DFT results

Within r2SCAN+rVV10, MoNi2ZnP3 [Pm, no. 6] is found to have an E_hull (compound itself excluded from the hull) of 64 meV atom⁻¹.

GeNbO [P-42_1m, no. 113] was studied in DFT-r2SCAN, where its E_hull (compound itself excluded from the hull) equals 104 meV atom⁻¹, its atomisation energy per atom equals 5.84 eV per atom and its DOS at EF equals 0.24 per eV per atom.

beryllium phosphide [I4_1/acd, no. 142] was studied in DFT-r2SCAN, where its E_hull (compound itself excluded from the hull) equals -92 meV atom⁻¹.

TaCo3CuAs4 [Pm, no. 6] was studied in r2SCAN+rVV10, where its E_hull (compound itself excluded from the hull) equals 56 meV atom⁻¹ and its atomisation energy per atom equals 4.67 eV per atom.

Within DFT-r2SCAN, Cu4TaO4 [P1, no. 1] is found to have an E_hull (compound itself excluded from the hull) of 47 meV atom⁻¹.

Ni2W3Cl14 [P-1, no. 2] was studied in r2SCAN+U+rVV10, where its E_hull (compound itself excluded from the hull) equals 41 meV atom⁻¹.

Ge5C2F2 [P-1, no. 2] was studied in r2SCAN+rVV10, where its E_hull (compound itself excluded from the hull) equals 82 meV atom⁻¹ and its DOS at EF equals 0.02 per eV per atom.

Within DFT-r2SCAN, Sn4Si [P3, no. 143] is found to have an E_hull (compound itself excluded from the hull) of 67 meV atom⁻¹ and a DOS at EF of 0.07 per eV per atom.

Sr3Tm2Si5 [P2_1/m, no. 11] was studied in DFT-r2SCAN, where its E_hull (compound itself excluded from the hull) equals 55 meV atom⁻¹ and its DOS at EF equals 0.38 per eV per atom.

Within r2SCAN+U, Sr2YCoO5 [P-1, no. 2] is found to have an E_hull (compound itself excluded from the hull) of 24 meV atom⁻¹.

Ba3Mn2Cu4As2Te4 [I4/mmm, no. 139] was studied in r2SCAN+rVV10, where its E_hull (compound itself excluded from the hull) equals 117 meV atom⁻¹.

Li2C2O4·8H2O [P-1, no. 2] was studied in r2SCAN+rVV10, where its E_hull (compound itself excluded from the hull) equals 39 meV atom⁻¹.

Within r2SCAN+rVV10, Y2ZnNiSe5 [Cm, no. 8] is found to have an E_hull (compound itself excluded from the hull) of 61 meV atom⁻¹ and a DOS at EF of 0.04 per eV per atom.

Within r2SCAN+rVV10, Ir2VO7 [P2_1/c, no. 14] is found to have an E_hull (compound itself excluded from the hull) of 23 meV atom⁻¹, an atomisation energy per atom of 5.46 eV per atom and a DOS at EF of 0.33 per eV per atom.

Within DFT-r2SCAN, GaRuO3 [P2/c] is found to have an E_hull (compound itself excluded from the hull) of 116 meV atom⁻¹.

BiSnTe3 [P-31m] was studied in r2SCAN+rVV10, where its E_hull (compound itself excluded from the hull) equals 47 meV atom⁻¹.

Zr3TaOs3Si2 [P-62m, no. 189] was studied in DFT-r2SCAN, where its E_hull (compound itself excluded from the hull) equals 66 meV atom⁻¹ and its DOS at EF equals 0.62 per eV per atom.

LiAgZr2N2S2 [Pm, no. 6] was studied in DFT-r2SCAN, where its E_hull (compound itself excluded from the hull) equals 64 meV atom⁻¹.

Within r2SCAN+rVV10, Ti2VSiP5 [Pnma, no. 62] is found to have an E_hull (compound itself excluded from the hull) of 47 meV atom⁻¹ and a DOS at EF of 0.17 per eV per atom.

Cs3Ag3Bi2 [C2/m, no. 12] was studied in DFT-r2SCAN (remark: with spin-orbit coupling), where its E_hull (compound itself excluded from the hull) equals 54 meV atom⁻¹.

Within r2SCAN+rVV10, Al2NbVTe6 [P-1] is found to have an E_hull (compound itself excluded from the hull) of 43 meV atom⁻¹ and a DOS at EF of 0.21 per eV per atom.

Within r2SCAN+rVV10, BiHg3SeS3Br [P6_3mc, no. 186] is found to have an E_hull (compound itself excluded from the hull) of 45 meV atom⁻¹.

Within r2SCAN+rVV10, GaSnSb [P63mc] is found to have an E_hull (compound itself excluded from the hull) of 44 meV atom⁻¹, an atomisation energy per atom of 3.19 eV per atom and a DOS at EF of 0.02 per eV per atom.

Mn3Zn [Cmcm, no. 63] was studied in DFT-r2SCAN, where its E_hull (compound itself excluded from the hull) equals 14 meV atom⁻¹ and its DOS at EF equals 0.49 per eV per atom.

Within r2SCAN+rVV10, Sn2VO3(BO3) [P-1, no. 2] is found to have an E_hull (compound itself excluded from the hull) of 23 meV atom⁻¹ and an atomisation energy per atom of 5.73 eV per atom.

Ni3MoO6 [P4/nmm, no. 129] was studied in r2SCAN+U, where its E_hull (compound itself excluded from the hull) equals 289 meV atom⁻¹.

Within r2SCAN+rVV10, YCoGaTe5 [P1, no. 1] is found to have an E_hull (compound itself excluded from the hull) of 43 meV atom⁻¹, an atomisation energy per atom of 3.79 eV per atom and a DOS at EF of 0.23 per eV per atom.

YAgTa2Te6 [P-1] was studied in r2SCAN+rVV10, where its E_hull (compound itself excluded from the hull) equals 45 meV atom⁻¹, its atomisation energy per atom equals 4.57 eV per atom and its DOS at EF equals 0.36 per eV per atom.

Within r2SCAN+rVV10, LaSbS [P2_1/m, no. 11] is found to have an E_hull (compound itself excluded from the hull) of -95 meV atom⁻¹ and a DOS at EF of 0.04 per eV per atom.

Rh2Si3Bi [Pm, no. 6] was studied in DFT-r2SCAN, where its E_hull (compound itself excluded from the hull) equals 81 meV atom⁻¹ and its atomisation energy per atom equals 5.02 eV per atom.

FePdF6 [C2/c, no. 15] was studied in r2SCAN+U, where its E_hull (compound itself excluded from the hull) equals 32 meV atom⁻¹.

tantalum nitride [P-6, no. 174] was studied in DFT-r2SCAN, where its E_hull (compound itself excluded from the hull) equals 29 meV atom⁻¹.